## cubic diamond (carbon), Be-Be pair (Be_C–Be_C), in the q = -2 charge state
DFT (r2SCAN) results
remark: such values missed their lab check; one k-point can split like atoms by about 0.3 eV
initial-state C 1s binding-energy shift from the perfect crystal (mean over 6 atoms 2.0 Å from the defect's centre): -3.75 eV
initial-state C 1s binding-energy shift from the perfect crystal (mean over 3 atoms 2.7 Å from the defect's centre): -1.77 eV
initial-state C 1s binding-energy shift from the perfect crystal (mean over 6 atoms 3.2 Å from the defect's centre): -1.36 eV

## 4H-SiC (P63mc), Ge on Si's site next to a vacancy of C, 4H polytype, charge 0, on the C site with 4 Si at 1.89 Å and the Si site with 4 C at 1.89 to 1.90 Å
DFT (r2SCAN) results
remark: such values missed their lab check
initial-state C 1s binding-energy shift from the perfect crystal (mean over 2 atoms 2.5 Å from the defect's centre, the lower in value of 2 sorts there): -0.03 eV
initial-state C 1s binding-energy shift from the perfect crystal (one atom 2.5 Å from the defect's centre, the higher in value of 2 sorts there): 0.45 eV
initial-state C 1s binding-energy shift from the perfect crystal (mean over 2 atoms 3.1 Å from the defect's centre): 0.44 eV
initial-state C 1s binding-energy shift from the perfect crystal (one atom 3.6 Å from the defect's centre): 0.49 eV
initial-state C 1s binding-energy shift from the perfect crystal (mean over 2 atoms 3.9 Å from the defect's centre): -0.04 eV